DFT results

Y₄Si₅Ge₃ (C2, no. 5) was studied in optPBE-vdW, where its formation energy equals -0.5 eV/atom. BaAs₂O₄ (R3̄m, no. 166) was studied in r2SCAN+D3(BJ), where its formation energy equals -1.6 eV/atom. Within SCAN, MnBa₂O₃ (P3̄m1, no. 164) (P = 8 GPa) is found to have a net magnetic moment of 0.8 μB/atom. TaMoPt8 (Cmmm) was studied in PET-OMAD-S (machine-learned potential), where its formation energy equals -0.3 eV/atom.